Simulation summary

| Crystal | Space group | Case | Method | Remark | E_vac − EF [eV] | lab value |
|---|---|---|---|---|---|---|
| Pd2In | Pnma | (001) surface, 12.4 Å film | HSE12s | doubtful | 4.25 | - |
| MgScHf | - | (100) film, about 8 Å thick, with In for the outermost Mg | rev-vdW-DF2 | - | 3.61 | - |
| hexagonal Al3CuCa2(10-10) slab | P63/mmc, hexagonal | 14.5 Å thick | SCAN+rVV10 | - | 3.00 | - |
| tetragonal PdMo2V3(101) slab | P4/mmm, tetragonal | 8.7 Å thick | r2SCAN meta-GGA | - | 3.54 | - |
| monoclinic Ca8Sr4Ba(100) slab | C2/m, monoclinic | 18.9 Å thick | DFT-LDA | - | 1.41 | - |
| Hf2Zr2VN5 | C2/m | (110) surface, 11.9 Å film | HSE06 hybrid DFT | doubtful | 3.69 | - |
| hexagonal WN2(11-20) slab | P6422, hexagonal | 12.6 Å thick | r2SCAN+D3(BJ) | - | 5.32 | - |
| rhombohedral BiSnIn2Au2(11-20) slab | R3m, rhombohedral | 9.3 Å thick | r2SCAN+SOC | - | 4.28 | - |
| InBi2Se4 | R-3m | sheet, 1 layer | v2-sregTM | - | 4.87 | - |
| orthorhombic SnZr2La(001) slab | Cmcm, orthorhombic | 6.6 Å thick | r2SCAN meta-GGA | - | 3.37 | - |
| rhombohedral AlPdMgBa(11-20) slab | R3m, rhombohedral | 8.9 Å thick | r2SCAN+SOC | - | 2.92 | - |
| tetragonal Ni4Fe3Mn3(110) slab | P4/mmm, tetragonal | 6.9 Å thick | r2SCAN meta-GGA | doubtful | 4.46 | - |
| trigonal Sn6PdPt2(10-10) slab | P-3m1, trigonal | 11.8 Å thick | r2SCAN meta-GGA | - | 4.48 | - |
| Ni2Si | Pmmn | (010) surface, 9.4 Å film | rev-vdW-DF2 | - | 5.18 | Ni2Si (Pnma): work function 4.9 eV |
| ZrAgAl | - | (001) film, about 11 Å thick (on the ordered crystal's own axes), with Cu for the outermost Ag | GAM | - | 3.73 | - |
| tetragonal CuPdHf4(110) slab | P4/mmm, tetragonal | 6.7 Å thick | N12 | - | 3.59 | - |
| tetragonal CoRuLaB2(100) slab | I-4m2, tetragonal | 7.5 Å thick | HISS+SOC | - | 3.96 | - |
| trigonal Ga2ZnAu2La(11-20) slab | P-3m1, trigonal | 8.8 Å thick | r2SCAN+D3(BJ)-ATM | - | 3.98 | - |
| monoclinic NbTa10(001) slab | C2/m, monoclinic | 21.3 Å thick | DFT (PBEsol) | - | 3.86 | - |
| orthorhombic GaTi3(001) slab | Pmmn, orthorhombic | 10.2 Å thick | r2SCAN meta-GGA | - | 3.95 | - |
| hexagonal TiHfGe(10-10) slab | P-62m, hexagonal | 6.1 Å thick | r2SCAN meta-GGA | - | 3.99 | - |
| orthorhombic NbRbS3(010) slab | Cmc21, orthorhombic | 18.2 Å thick | DFT (PBEsol) | doubtful | 4.55 | - |
| trigonal U2SbN2(11-20) slab | P-3m1, trigonal | 5.7 Å thick | DFT-LDA | - | 3.55 | - |
| Ru3RhPt2 | P3m1 | (11-20) surface, 4.1 Å film | HSE03 | - | 4.75 | - |
| NiY2Si2 | - | (001) film, thickness: approx. 9 Å, indexing: ordered cell, substitution: La for outermost Y | MS0 | - | 2.15 | - |
| tetragonal PdPt4Fe(110) slab | P4/mmm, tetragonal | 3.9 Å thick | vdW-DF2 | - | 5.39 | - |
| tetragonal Al2NiTa(110) slab | P4/mmm, tetragonal | 4.0 Å thick | DFT (PBEsol) | - | 4.39 | - |
| trigonal AsTe2(10-10) slab | P-3m1, trigonal | 14.3 Å thick | DFT (PBEsol) | - | 4.59 | - |
| Sc2ZnN | Cmcm | (001) surface, 4.4 Å film | r2SCAN+D3(BJ) | - | 3.02 | - |
| Hf2PbC | P63/mmc | (11-20) surface, 8.3 Å film | r2SCAN meta-GGA | - | 3.73 | - |
| tetragonal CoCu2Sr2O2S2(100) slab | I4/mmm, tetragonal | 7.6 Å thick | r2SCAN meta-GGA | - | 3.76 | - |
| trigonal Ga2Pt2SrBa(11-20) slab | P-3m1, trigonal | 10.9 Å thick | optB88-vdW | - | 3.34 | - |